Calculated properties

* α-cristobalite SiO2(101) surface with 4.9 single silanol groups per nm², Cl atom (bonded to Zn; accepting an H bond from O; one of 2 alike) of intact adsorbed ZnCl2, adsorbed at a surface density of 0.61 × 10¹⁴ per cm²: HSE06 ΔSCF on r2SCAN+rVV10 geometries (remark: not checked against measurements) core-level Cl 2p3/2 binding-energy shift (relative to Cl bonded to Zn in gaseous ZnCl2) -1.74 eV
* bare (0001)-oriented ruthenium surface, Cl atom (bonded to Mo, and to 2 Ru of the surface; one of 2 alike) of intact adsorbed MoCl5, adsorbed at a surface density of 0.99 × 10¹⁴ per cm²: RPBE ΔSCF on r2SCAN+rVV10 geometries (remark: not checked against measurements) core-level Cl 2p3/2 binding-energy shift (relative to Cl bonded to H in gaseous HCl, after adding the adsorbate-free surface's work function) -3.65 eV
* amorphous Al2O3 with 7.2 OH groups/nm², Cl atom (bonded to In; Cl-In 2.36 Å) of intact adsorbed InCl3, adsorbed at a surface density of 0.90 × 10¹⁴ per cm²: r2SCAN ΔSCF on r2SCAN+rVV10 geometries (remark: not checked against measurements; one small patch, and a learned potential made the glass; the surface is metastable, as it has a lower form; a bond of the surface opens) core-level Cl 2p3/2 binding-energy shift (relative to Cl bonded to In in gaseous InCl3) -2.97 eV, initial-state part of the Cl 2p3/2 shift (relative to Cl bonded to In in gaseous InCl3) -2.15 eV, final-state (screening) part of the Cl 2p3/2 shift (relative to Cl bonded to In in gaseous InCl3) -0.82 eV
* bare monoclinic HfO2(-111), Cl atom (bonded to 2 Hf of the surface) of the adsorbed product of the step MoO2Cl2 → MoO2Cl* + Cl*, coverage 0.76 per nm²: r2SCAN ΔSCF on r2SCAN+rVV10 geometries (remark: not checked against measurements; the product may have lower forms) core-level Cl 2p3/2 binding-energy shift (relative to Cl bonded to Mo in gaseous MoO2Cl2) -3.08 eV, initial-state part of the Cl 2p3/2 shift (relative to Cl bonded to Mo in gaseous MoO2Cl2) -1.81 eV, final-state (screening) part of the Cl 2p3/2 shift (relative to Cl bonded to Mo in gaseous MoO2Cl2) -1.27 eV
* bare (111)-oriented iridium surface, Cl atom (bonded to 3 Ir of the surface) of reacted SnCl4 (split into Cl3Sn (on Ir) and Cl (on Ir)), adsorbed at a surface density of 0.98 × 10¹⁴ per cm²: r2SCAN ΔSCF on r2SCAN+rVV10 geometries (remark: not checked against measurements; other products may be lower) core-level Cl 2p3/2 binding-energy shift (relative to Cl bonded to Sn in gaseous SnCl4, after adding the adsorbate-free surface's work function) -2.00 eV, initial-state part of the Cl 2p3/2 shift (relative to Cl bonded to Sn in gaseous SnCl4, after adding the adsorbate-free surface's work function) 1.31 eV, final-state (screening) part of the Cl 2p3/2 shift (relative to Cl bonded to Sn in gaseous SnCl4, after adding the adsorbate-free surface's work function) -3.31 eV
* O-covered Mo(110) (0.50 ML, threefold sites, 2×1), Cl atom (in Cl2HSi; bonded to Si; one of 2 alike) of reacted SiHCl3 (split into Cl2HSi (on O) and Cl (on Mo)), adsorbed at a surface density of 0.89 × 10¹⁴ per cm²: r2SCAN ΔSCF on r2SCAN+rVV10 geometries (remark: not checked against measurements; other products may be lower) core-level Cl 2p3/2 binding-energy shift (relative to Cl bonded to Si in gaseous SiHCl3, after adding the adsorbate-free surface's work function) -1.26 eV, initial-state part of the Cl 2p3/2 shift (relative to Cl bonded to Si in gaseous SiHCl3, after adding the adsorbate-free surface's work function) 0.43 eV, final-state (screening) part of the Cl 2p3/2 shift (relative to Cl bonded to Si in gaseous SiHCl3, after adding the adsorbate-free surface's work function) -1.69 eV
* H-terminated Si(100)-(2×1) (one H per dimer atom), Cl atom (bonded to Si of the surface) of reacted GeCl4 (split into Cl3Ge (on Si) and Cl (on Si)), adsorbed at a surface density of 0.85 × 10¹⁴ per cm²: HSE06 ΔSCF on r2SCAN+rVV10 geometries (remark: not checked against measurements; other products may be lower) core-level Cl 2p3/2 binding-energy shift (relative to Cl bonded to Ge in gaseous GeCl4) -2.70 eV
* amorphous Si3N4 with 4.3 NH2 and 4.3 NH per nm², Cl atom (bonded to B; one of 3 alike) of intact adsorbed BCl3, coverage 0.86 per nm²: r2SCAN ΔSCF on r2SCAN+rVV10 geometries (remark: not checked against measurements; one small patch, and a learned potential made the glass; the surface is metastable, as it has a lower form) core-level Cl 2p3/2 binding-energy shift (relative to Cl bonded to B in gaseous BCl3) -4.02 eV, initial-state part of the Cl 2p3/2 shift (relative to Cl bonded to B in gaseous BCl3) -2.68 eV, final-state (screening) part of the Cl 2p3/2 shift (relative to Cl bonded to B in gaseous BCl3) -1.34 eV
* pristine NiSi(010) in the Pnma setting with b as the smallest lattice parameter, Cl atom (bonded to Sn, and to Si of the surface; one of 2 alike) of intact adsorbed SnCl4, adsorbed at a surface density of 0.89 × 10¹⁴ per cm²: RPBE ΔSCF on r2SCAN+rVV10 geometries (remark: not checked against measurements; the thin slab distorts; the surface is metastable, as it has a lower form; partly dissociated, with a bond stretched by over 18%; at best metastable, as a reacted form is lower) core-level Cl 2p3/2 binding-energy shift (relative to Cl bonded to Sn in gaseous SnCl4, after adding the adsorbate-free surface's work function) -2.62 eV
* bare (111)-oriented copper surface, Cl atom (bonded to Hf, and to Cu of the surface) of intact adsorbed HfCp2Cl2, adsorbed at a surface density of 1.14 × 10¹⁴ per cm²: r2SCAN ΔSCF on r2SCAN+rVV10 geometries (remark: not checked against measurements) core-level Cl 2p3/2 binding-energy shift (relative to Cl bonded to Hf in gaseous HfCp2Cl2, after adding the adsorbate-free surface's work function) -0.43 eV, initial-state part of the Cl 2p3/2 shift (relative to Cl bonded to Hf in gaseous HfCp2Cl2, after adding the adsorbate-free surface's work function) 1.62 eV, final-state (screening) part of the Cl 2p3/2 shift (relative to Cl bonded to Hf in gaseous HfCp2Cl2, after adding the adsorbate-free surface's work function) -2.05 eV